Calculated properties

[HSE06 on r²SCAN geometries] amorphous InGaZnO4 with a low mass density of 5.24 g cm⁻³, In atom (with a share of the trapped electrons; neighbours O at 2.04, 2.13 and 2.22 Å; nearest metal In at 2.78 Å; 2.87 Å from the defect) at interstitial H (charge -1; as a hydroxyl; nearest metals Zn at 2.3 Å, Zn at 2.6 Å, In at 2.9 Å, In at 3.0 Å and In at 3.3 Å) (remark: such values missed their lab check, which had only other elements; a learned potential made the glass; metals trap two of the electrons, and in HSE06 such forms are almost never as stable as charge +1): C_Q(¹¹⁵In) = -401 MHz, electric-field-gradient (EFG) asymmetry η = 0.82
[r²SCAN with semicore states] amorphous multicomponent oxide with In, Ga and Zn cations in a mole ratio of 3:1:2, In atom (bonded to 6 O at 2.04 to 2.60 Å), pristine structure from quench run 3 (remark: such values missed their lab check, which had only other elements; a learned potential made the glass): C_Q(¹¹⁵In) = 228 MHz
[HSE06 on r²SCAN geometries] amorphous In-Ga oxide (In:Ga = 3:1), In atom (bonded to 5 O; 2.58 Å from the defect) at interstitial H (charge +1; as a hydroxyl; nearest metals Ga at 2.4 Å, In at 2.5 Å, Ga at 2.5 Å, In at 2.6 Å and In at 3.3 Å) (remark: such values missed their lab check, which had only other elements; a learned potential made the glass): C_Q(¹¹⁵In) = -51 MHz
[HSE06 on r²SCAN geometries] amorphous In-Zn oxide (In:Zn = 1:1), In atom (bonded to 6 O; to 5 O without the defect; 3.53 Å from the defect) at an O vacancy holding two H (charge 0; as two H on metals; the missing O was bonded to 4 In; nearest metals In at 2.1 Å, In at 2.1 Å, In at 2.3 Å, In at 2.5 Å and In at 3.5 Å) (remark: such values missed their lab check, which had only other elements; a learned potential made the glass; includes a lasting rearrangement of the glass; the sign means little, as η is near 1): C_Q(¹¹⁵In) = -193 MHz
[HSE06 on r²SCAN geometries] amorphous multicomponent oxide with In, Ga and Zn cations in a mole ratio of 2:1:1, In atom (bonded to 5 O; 3.20 Å from the defect) at interstitial H (charge -1; as H on metal; nearest metals Zn at 1.6 Å, Ga at 1.8 Å, In at 3.0 Å, In at 3.2 Å and Zn at 3.3 Å) (remark: such values missed their lab check, which had only other elements; a learned potential made the glass; usually not the lowest form at this charge): C_Q(¹¹⁵In) = 168 MHz
[LAK on r²SCAN geometries] amorphous In2O3, In atom (bonded to 6 O; 3.99 Å from the defect) at an O vacancy holding one H (charge +1; as H on metal; the missing O was bonded to 4 In; nearest metals In at 1.8 Å, In at 2.6 Å, In at 2.6 Å, In at 3.6 Å and In at 3.6 Å) (remark: such values missed their lab check, which had only other elements; a learned potential made the glass; includes a lasting rearrangement of the glass): C_Q(¹¹⁵In) = 120 MHz
[r2SCAN] amorphous multicomponent oxide with In, Ga and Zn cations in a mole ratio of 10:1:1, In atom (bonded to 5 O; 2.95 Å from the defect) at interstitial H (charge -1; as H on metal; nearest metals In at 1.8 Å, In at 2.1 Å, In at 2.9 Å, In at 2.9 Å and In at 3.2 Å) (remark: such values missed their lab check, which had only other elements; a learned potential made the glass; usually not the lowest form at this charge): C_Q(¹¹⁵In) = 145 MHz, electric-field-gradient (EFG) asymmetry η = 0.86
[HSE06 on r²SCAN geometries] amorphous multicomponent oxide with In, Ga and Zn cations in a mole ratio of 4:2:3, In atom (bonded to 5 O; 2.85 Å from the defect) at interstitial H (charge +1; as a hydroxyl; nearest metals Zn at 2.5 Å, In at 2.6 Å, In at 2.9 Å, In at 3.1 Å and Ga at 3.2 Å) (remark: such values missed their lab check, which had only other elements; a learned potential made the glass): C_Q(¹¹⁵In) = -104 MHz
[LAK on r²SCAN geometries] amorphous multicomponent oxide with In, Ga and Zn cations in a mole ratio of 4:1:1, In atom (bonded to 6 O; 3.34 Å from the defect) at an O vacancy (charge +2; the missing O was bonded to 3 In and 1 Ga; nearest metals Ga at 1.6 Å, In at 2.1 Å, In at 2.5 Å, In at 2.8 Å and In at 3.3 Å) (remark: such values missed their lab check, which had only other elements; a learned potential made the glass): C_Q(¹¹⁵In) = -80 MHz
[LAK on r²SCAN geometries] amorphous multicomponent oxide with In, Ga and Zn cations in a mole ratio of 1:1:2, In atom (bonded to 5 O; 3.34 Å from the defect) at an O vacancy holding one H (charge -1; as H on metal; the missing O was bonded to 1 Ga and 2 Zn; nearest metals Zn at 1.6 Å, Zn at 1.9 Å, Ga at 2.0 Å, Zn at 2.9 Å and Ga at 3.3 Å) (remark: such values missed their lab check, which had only other elements; a learned potential made the glass; it may ionize in a larger cell; metals trap two of the electrons, and in HSE06 such forms are almost never as stable as charge +1): C_Q(¹¹⁵In) = -299 MHz
[HSE06 on r²SCAN geometries] amorphous multicomponent oxide with In, Ga and Zn cations in a mole ratio of 5:1:3, In atom (bonded to 5 O; 3.51 Å from the defect) at interstitial H (charge +1; as a hydroxyl; nearest metals Zn at 2.4 Å, In at 2.6 Å, Ga at 2.6 Å, In at 2.8 Å and In at 3.1 Å) (remark: such values missed their lab check, which had only other elements; a learned potential made the glass): C_Q(¹¹⁵In) = -176 MHz
[LAK on r²SCAN geometries] amorphous In-Ga-Zn oxide (In:Ga:Zn = 3:1:1), In atom (bonded to 6 O; to 7 O without the defect; 2.66 Å from the defect) at an O vacancy (charge +2; the missing O was bonded to 2 In, 1 Ga and 1 Zn; nearest metals Zn at 2.1 Å, In at 2.4 Å, Ga at 2.5 Å, In at 2.7 Å and Zn at 3.3 Å) (remark: such values missed their lab check, which had only other elements; a learned potential made the glass; includes a lasting rearrangement of the glass): C_Q(¹¹⁵In) = -374 MHz